V_{Hf}⁰ (site 1 of 2) in Hf₃Ta₂C₅ (No. 12) (periodic cell with 30 atoms) was studied in r2SCAN+D3(BJ)-ATM, where its D(E) averaged from about 0.4 eV below to about 0.4 eV above E_F equals 0.166 states/eV per atom.
Within N12, Pd₁₅AuIn₈ (No. 8) is found to have a D(E) averaged from about 0.4 eV below to about 0.4 eV above E_F of 0.369 states/eV per atom.
Hᵢ⁰ in Pa₃P₄ (No. 220) (periodic cell with 28 atoms) was studied in optB88-vdW, where its D(E) averaged from about 0.4 eV below to about 0.4 eV above E_F equals 1.340 states/eV per atom.
Within optB88-vdW, Cr_{Mo} (site 2 of 3) in TiMo₃S₂Se₆ (No. 156) (substitution level 1/12) is found to have a D(E) averaged from about 0.4 eV below to about 0.4 eV above E_F of 0.166 states/eV per atom.
O_{N} (site 2 of 4) in Ti₄Hf₃C₃N₄ (No. 107) (25% O doping) was studied in r2SCAN+SOC, where its D(E) averaged from about 0.4 eV below to about 0.4 eV above E_F equals 0.333 states/eV per atom.
BaRh₂Cd (No. 59) was studied in r2SCAN+D3(BJ), where its D(E) averaged from about 0.4 eV below to about 0.4 eV above E_F equals 0.844 states/eV per atom.
Co_{In} (3-fold site) in In₃Se₄ (No. 166) (substitution level 1/12) was studied in BEEF-vdW, where its D(E) averaged from about 0.4 eV below to about 0.4 eV above E_F equals 0.235 states/eV per atom, its spin polarisation of the electronic states near the Fermi level equals -24.27 %, its total magnetic moment per cell equals 2.695 μ_B and its maximum atom-resolved spin moment equals 2.160 μ_B.
Zr₂VCu₃ (No. 166) was studied in PBEsol+SOC, where its D(E) averaged from about 0.4 eV below to about 0.4 eV above E_F equals 1.139 states/eV per atom, its maximum atom-resolved spin moment equals 1.133 μ_B and its maximum absolute site-resolved orbital moment m_orb equals 0.022 μ_B.
Within r2SCAN meta-GGA, In substituting for Al in Sc9ZrAl2 (P4/mmm) (1 in 4) is found to have a D(E) averaged from about 0.4 eV below to about 0.4 eV above E_F of 1.254 states/eV per atom.
A neutral As-on-In antisite (next to 6 As) in In3As2Sb (P-3m1) (24-atom cell) was studied in HSE12s, where its D(E) averaged from about 0.4 eV below to about 0.4 eV above E_F equals 0.359 states/eV per atom.
Within DFT (PBEsol), PtNiGe (No. 129) is found to have a D(E) averaged from about 0.4 eV below to about 0.4 eV above E_F of 0.230 states/eV per atom.
Within r2SCAN meta-GGA, Ga_{Ge} (next to 2 Ge and 6 Sc) in scandium digermanide (No. 63) (substitution level 1/36) is found to have a D(E) averaged from about 0.4 eV below to about 0.4 eV above E_F of 0.399 states/eV per atom.
FeNiSnO₄ (No. 74) was studied in r2SCAN meta-GGA (remark: doubtful: the average over energy may be far from the value at the Fermi level itself, and can even change the other way), where its D(E) averaged from about 0.4 eV below to about 0.4 eV above E_F equals 0.180 states/eV per atom.
As_{Si} in Pt₃Si (No. 12) (substitution level 1/8) was studied in HSE12, where its D(E) averaged from about 0.4 eV below to about 0.4 eV above E_F equals 0.188 states/eV per atom.
Ag_{Au} (next to 12 Au) in PdAu₇ (No. 225) (14.3% Ag doping) was studied in DFT-LDA, where its D(E) averaged from about 0.4 eV below to about 0.4 eV above E_F equals 0.322 states/eV per atom.
Oᵢ⁰ in Pt₄CuAl₇ (No. 160) (periodic cell with 48 atoms) was studied in HSE06 hybrid DFT, where its D(E) averaged from about 0.4 eV below to about 0.4 eV above E_F equals 0.320 states/eV per atom.
Within HSE06 hybrid DFT, In substituting for Si in FeSi2 (P4/mmm) (1 in 16) is found to have a D(E) averaged from about 0.4 eV below to about 0.4 eV above E_F of 0.082 states/eV per atom.
V_{Ba}⁰ (site 1 of 2) in Ba₆IrPtAu₂ (No. 146) (periodic cell with 30 atoms) was studied in r2SCAN meta-GGA, where its D(E) averaged from about 0.4 eV below to about 0.4 eV above E_F equals 0.631 states/eV per atom.
Hg substituting for Ga (5-fold site) in Y3Au7Ga4 (P-1) (1 in 8) was studied in DFT (PBEsol), where its D(E) averaged from about 0.4 eV below to about 0.4 eV above E_F equals 0.485 states/eV per atom.
Au substituting for Ni (site 1 of 2) in Ni6AgIn4Bi (Imm2) (1 in 18) was studied in DFT-LDA, where its D(E) averaged from about 0.4 eV below to about 0.4 eV above E_F equals 0.559 states/eV per atom.
Within r2SCAN+rVV10, a neutral Al-on-Cu antisite in Ti4CuAl (P4/mmm) (24-atom cell) is found to have a D(E) averaged from about 0.4 eV below to about 0.4 eV above E_F of 0.836 states/eV per atom.
Within DFT (PBEsol), Y₃Sn₇ (No. 65) is found to have a D(E) averaged from about 0.4 eV below to about 0.4 eV above E_F of 0.396 states/eV per atom.
L10 VIr (No. 123) was studied in BEEF-vdW, where its D(E) averaged from about 0.4 eV below to about 0.4 eV above E_F equals 1.125 states/eV per atom.
Within DFT (PBEsol), Ta_{Ti} (next to 6 Ge, 4 Si, 2 Ti and 2 W) in Ti₃WGe₄Si₄ (No. 3) (substitution level 1/6) is found to have a D(E) averaged from about 0.4 eV below to about 0.4 eV above E_F of 0.398 states/eV per atom.
Within r2SCAN+SOC, V_{Ti}⁰ in Ti₂PtSi₂ (No. 127) (periodic cell with 30 atoms) is found to have a D(E) averaged from about 0.4 eV below to about 0.4 eV above E_F of 0.526 states/eV per atom.
Within HSE06 hybrid DFT, a neutral C interstitial in Pt3Ag (P-6m2) (36-atom cell) is found to have a D(E) averaged from about 0.4 eV below to about 0.4 eV above E_F of 0.652 states/eV per atom.
Within r2SCAN meta-GGA, MgLaY (No. 107) is found to have a D(E) averaged from about 0.4 eV below to about 0.4 eV above E_F of 1.164 states/eV per atom.
Ga_{Si} in CsCl-type cobalt monosilicide (No. 221) (substitution level 1/16) was studied in HISS, where its D(E) averaged from about 0.4 eV below to about 0.4 eV above E_F equals 0.086 states/eV per atom, its spin polarisation of the electronic states near the Fermi level equals 40.02 %, its total magnetic moment per cell equals 15.07 μ_B and its maximum atom-resolved spin moment equals 1.118 μ_B.
Within DFT (PBEsol), Sc_{Ca} in CaPd₄P₂ (No. 136) (substitution level 1/4) is found to have a D(E) averaged from about 0.4 eV below to about 0.4 eV above E_F of 0.519 states/eV per atom.
Within HSE06 hybrid DFT, HfTi₂N₃ (No. 129) is found to have a D(E) averaged from about 0.4 eV below to about 0.4 eV above E_F of 0.311 states/eV per atom.
Within DFT (PBEsol), V_{Np}⁰ in neptunium monosulfide (No. 221) (periodic cell with 32 atoms) is found to have a D(E) averaged from about 0.4 eV below to about 0.4 eV above E_F of 2.295 states/eV per atom, a spin polarisation of the electronic states near the Fermi level of 83.34 %, a total magnetic moment per cell of 67.05 μ_B and a maximum atom-resolved spin moment of 3.744 μ_B.
Within HSE06 hybrid DFT, V_{Cu}⁰ in CaCu₄In₈ (No. 12) (periodic cell with 26 atoms) is found to have a D(E) averaged from about 0.4 eV below to about 0.4 eV above E_F of 0.292 states/eV per atom.